Simulation summary

We ran HSE06//r2SCAN+rVV10 on the removal of one surface atom as HfF4(g) on rearranged configuration of clean monoclinic HfO$_2$(001) after HF adsorption at 5.7 molecules/nm² (1.05 nm² cell) (remark: not checked against measurements; a rebuilt layer, which a real surface needn't reach; an upper bound) and found that its lowest-energy removal cost among the sites examined, any ligands taken off the surface is 4.47 eV. When an isolated pair of neutral He and W atoms (lowest electronic state found, head-on collision, by centre-of-mass energy) is calculated with scalar-relativistic PBE0 (remark: not checked against measurements; lacks spin-orbit coupling, which matters here), the r$_{min}$ at 1 eV is 1.812 Å, the r$_{min}$ at 3 eV is 1.456 Å, the r$_{min}$ at 10 eV is 1.165 Å, the r$_{min}$ at 30 eV is 0.923 Å and the r$_{min}$ at 100 eV is 0.667 Å. We ran ωB97X-D3(BJ) on gaseous GeHEt3⁺ (doublet, cation of: triethylgermane) and found that its centre-to-ligand Ge–H distance is 1.535 Å, its center-to-ligand d$_{min}$(Ge–C) is 1.929 Å, its longest Ge–C distance from the central atom to a ligand is 2.276 Å, its smallest carbon–germanium–carbon angle is 101 °, its maximum C-Ge-C angle is 120 ° and its smallest ∠(C–Ge–H) is 96 °. When the C11b WSi$_2$(110)/TaN(111)/C11b WSi$_2$(110) junction with 7 atomic layers of Ta-terminated rock-salt TaN (listed from the bottom up, matched at 3:7:3 surface cells, strained by up to 3.4%, each crystal's close-packed rows turned from the last one's by 19° then 19°) is calculated with PBEsol (remark: the same calculation in r2SCAN missed its lab check; an idealized interface; a lower structure may exist), the W$_{adh}$ of the upper WSi$_2$ on TaN is 5.11 J m-2.